Computed values

BaIrO5 [P-1, triclinic]
functional: vdW-DF-cx
electronic density of states near the Fermi level (within about 0.4 eV): 0.588 states/eV per atom

Mg3Rh3In [R-3m, rhombohedral]
functional: PBEsol+DMFT
maximum long-time d-shell magnetic moment in the paramagnetic phase: 0.027 Bohr magnetons
max. d-shell μ_inst: 0.993 Bohr magnetons

TlAsSe3 [P21, monoclinic], neutral selenium-site vacancy (site 2 of 3), 40-atom cell, from the pure elements
functional: r2SCAN+SOC
remark: doubtful: it includes the strain energy of another functional's geometry
defect formation energy: 0.4 eV

AgZnGaTe3(010) [Cm, monoclinic], 4.3 Å film
functional: HSE06
IP: 5.7 eV

ordered Cd0.4Zn0.6Te0.2S0.2Se0.6 [Pm, monoclinic]
functional: PET-OMat-S (machine-learned potential)
formation energy: -0.6 eV atom⁻¹

Hf2Zr2TaS10 [P-3m1, trigonal]
functional: rVV10
electronic density of states near the Fermi level (within about 0.4 eV): 0.233 states/eV per atom

Sr3Rh8B6 [Fmmm, orthorhombic], neutral rhodium-site vacancy (site 1 of 3), 34-atom cell, from the pure elements
functional: PBEsol
defect formation energy: 3.4 eV

arsenic selenide [C2/m, monoclinic]
functional: PBEsol+D3
theoretical widest band gap in the vicinity of the Fermi level: 0.499 eV
theoretical energy separation between the highest filled and lowest empty states: 0.499 eV
experimental value: As2Se3 (phase not stated): optical gap 1.78 eV (single crystal, 298 K, photon energy where absorption coefficient is 100 cm-1)

Ag3VSSe3 [R3m], Cl substituting for S, 1 in 4
functional: r2SCAN
total magnetic moment per cell: 1 Bohr magnetons
highest spin moment of any atom: 1.279 Bohr magnetons

B2 IrAl [Pm-3m], Mo substituting for Al, 1 in 16
functional: HSE06
electronic density of states near the Fermi level (within about 0.4 eV): 0.245 states/eV per atom
spin polarization near the Fermi level: 30.83 %
total magnetic moment per cell: 3.136 Bohr magnetons
highest spin moment of any atom: 1.759 Bohr magnetons

In3P2Sb [Cm, monoclinic], cadmium on the indium site (site 6 of 6), 1 in 18
functional: rMS-RPBEl
remark: doubtful: it includes the strain energy of another functional's geometry
ΔE_sub: 0.5 eV

Y2CuS2Te2O14 [P-1, triclinic], selenium on the sulfur site, 1 in 6
functional: r2SCAN
highest spin moment of any atom: 0.698 Bohr magnetons

TaW5Mo3 [P-1], neutral Mo vacancy (site 3 of 4), 36-atom cell, from the pure elements
functional: r2SCAN
defect formation energy: 3.9 eV

V2WSi2, (100)-cut slab, about 10 Å thick (on the ordered crystal's own axes), with Ta for the outermost V
functional: MS0
electronic density of states near the Fermi level (within about 0.2 eV): 0.569 states/eV per atom

NaMg2AlS4(100) [I-42m, tetragonal], 15.0 Å film
functional: r2SCAN
IP: 6.2 eV

PtPd2Ag3 [P-3m1, trigonal]
functional: vdW-DF3-opt1
remark: doubtful
electronic density of states near the Fermi level (within about 0.4 eV): 0.641 states/eV per atom

Ti4BiN2S [P-6m2], neutral Ti-on-Bi antisite, 32-atom cell
functional: HSE06
electronic density of states near the Fermi level (within about 0.4 eV): 0.386 states/eV per atom

Ge2BiSb3Te8 [Cm], neutral Sb interstitial, 42-atom cell, from the pure elements
functional: PET-OMAD-S (machine-learned potential)
remark: doubtful: it includes the strain energy of another functional's geometry
defect formation energy: 1.0 eV

Nb3C2(0001) [R-3c, rhombohedral], 7.5 Å film
functional: r2SCAN
mean NN distance: 2.095 Å
slab thickness d between the centres of the outermost atoms: 6.601 Å
smallest interatomic separation: 2.027 Å

HgInCl [I4/mmm, tetragonal], zinc on the indium site, 1 in 10
functional: r2SCAN+SOC
electronic density of states near the Fermi level (within about 0.4 eV): 0.112 states/eV per atom

Fr5HF4(110) [I4/m, tetragonal], 13.7 Å film
functional: HSE06
slab thickness d between the centres of the outermost atoms: 12.71 Å
smallest interatomic separation: 2.840 Å

Ca7CuPt2O12 [C2, monoclinic], indium on the platinum site, 1 in 4
functional: HSE06
remark: doubtful
theoretical widest band gap in the vicinity of the Fermi level: 1.774 eV

Cd4Zn2S5Te [P3m1, trigonal]
functional: DSH
theoretical widest band gap in the vicinity of the Fermi level: 1.573 eV
theoretical energy separation between the highest filled and lowest empty states: 1.573 eV

Ta3W5C3N5 [Pm], neutral N vacancy (site 1 of 5), 32-atom cell, from the pure elements
functional: TM
remark: doubtful: it includes the strain energy of another functional's geometry
defect formation energy: 1.4 eV

Ti3CN2 [P4/nmm, tetragonal]
functional: MS-B86bl
electronic density of states near the Fermi level (within about 0.4 eV): 0.323 states/eV per atom

Ga7P3As4 [R3], Bi substituting for As (site 2 of 2), 1 in 8
functional: HSE06
remark: doubtful: it includes the strain energy of another functional's geometry
ΔE_sub: 1.4 eV

MgRh2Si [Fm-3m, cubic]
functional: r2SCAN
unit-cell parameter a: 5.952 Å

LaRuAsO [P4/nmm]
functional: WC
electronic density of states near the Fermi level (within about 0.4 eV): 0.322 states/eV per atom

Nb3Cr [C2/m, monoclinic]
functional: PET-OMat-S (machine-learned potential)
Voigt–Reuss–Hill shear modulus: 24.47 GPa
Hill-averaged Young's modulus: 70.29 GPa
ν (Hill average): 0.436
polycrystalline P-wave velocity: 5.123 km/s
transverse sound velocity vt of the polycrystalline aggregate: 1.724 km/s
ΘD (elastic): 228.5 K

WAlO4 [Cmmm, orthorhombic], antimony on the tungsten site, 1 in 4
functional: MS1
ΔE_sub: 1.7 eV

MgGa2Te4(101) [I-42m, tetragonal], 21.4 Å film
functional: MACE-MPA-0 (machine-learned potential)
surface formation energy: 0.2 J m-2

ScVAu4 [P4/mmm, tetragonal], neutral vanadium-site vacancy, 24-atom cell
functional: PBEsol
electronic density of states near the Fermi level (within about 0.4 eV): 0.508 states/eV per atom
spin polarization near the Fermi level: 22.89 %
total magnetic moment per cell: 3.394 Bohr magnetons
highest spin moment of any atom: 1.889 Bohr magnetons